DFT results

Ga2Al2As3Sb in P3m1, Si substituting for Al (site 2 of 2), 1 in 8 by PET-OMAD-S (machine-learned potential) => substitutional energy 1.17 eV